monoclinic Y6C3Se2S (C2/m) by r2SCAN+D3(BJ)-ATM (remark: doubtful: the gap is so narrow that the bands may be crossed or inverted) => calculated E_g (direct) 0.427 eV
orthorhombic Sr2CoIrIn4 (Amm2) by PBEsol => V/N 23 Å3/atom
orthorhombic ordered In0.25Ga0.25Al0.5N (Amm2), -0.5% (001) biaxial strain by r²SCAN => longest In–X distance (X = first-shell neighbor) 2.112 angstrom, ε_⊥ (normal to the (001) plane) 0.564 %
rhombohedral ordered GaTe0.5Se0.5 (R3m), +1.5% (0001) biaxial strain by HSE06+D3 => lattice parameter along the a axis 3.985 angstrom, unit-cell parameter c 24.95 angstrom, crystallographic density D_x 5.025 g/cm³, nearest-neighbor distance averaged over all atoms 2.517 angstrom, smallest first-neighbour distance of selenium 2.532 angstrom, longest Se–X distance (X = first-shell neighbor) 2.532 angstrom